Simulation summary

| compound | space group | system | functional | remark | result |
|---|---|---|---|---|---|
| rock-salt TaC | - | -1.5% biaxial strain in the (110) plane, other dimensions held | HSE06 | without LO-TO splitting | top optical phonon 623 cm⁻¹ |
| monoclinic AlBN2 | Pm | at 5 GPa | rev-vdW-DF2 | - | lowest optical phonon at the zone centre (negative if imaginary) 280.7 cm⁻¹; mean lattice thermal conductivity at 300 K 68.85 W/(m K); mean lattice thermal conductivity at 300 K with a single isotope of each element 69.58 W/(m K) |